Computed values

- TiTaRu2 (space group Cmmm), Hf on the Ti site (site 2 of 2), 1 in 6: r2SCAN meta-GGA average DOS within approximately ±0.4 eV of the Fermi level 0.974 states/eV per atom
- Hf2TiMoN2 (space group Amm2), B on the N site (next to 4 Hf, 1 Mo and 1 Ti), 1 in 8: DFT (PBEsol) average DOS within approximately ±0.4 eV of the Fermi level 0.545 states/eV per atom
- Ti2TaNbC4 (space group I4/mmm): rev-vdW-DF2 average DOS within approximately ±0.4 eV of the Fermi level 0.302 states/eV per atom
- Mg3Y3IrPt2 (space group P31m), neutral N interstitial, 27-atom cell: HSE06 hybrid DFT average DOS within approximately ±0.4 eV of the Fermi level 0.460 states/eV per atom
- L12 CrPt3, Co on the Cr site, 1 in 8: r²SCAN+rVV10 average DOS within approximately ±0.4 eV of the Fermi level 1.087 states/eV per atom, electron spin polarization in an energy window around EF 41.27 %, maximum spin magnetic moment on a single atom 3.143 Bohr magnetons
- CaLa5S8 (space group I-4), neutral S vacancy (site 1 of 2), 28-atom cell: r2SCAN meta-GGA average DOS within approximately ±0.4 eV of the Fermi level 0.529 states/eV per atom
- Ti2TaMoCo12 (space group Fmm2): DFT (PBEsol) average DOS within approximately ±0.4 eV of the Fermi level 1.264 states/eV per atom, electron spin polarization in an energy window around EF -25.13 %, maximum spin magnetic moment on a single atom 0.791 Bohr magnetons, alloy formation enthalpy from the Pmm2 parent compounds TiMoCo6 and TiTaCo6 2.060 meV atom⁻¹
- TaMo3Si2Ge6 (space group Pm): HSE06 hybrid DFT average DOS within approximately ±0.4 eV of the Fermi level 0.159 states/eV per atom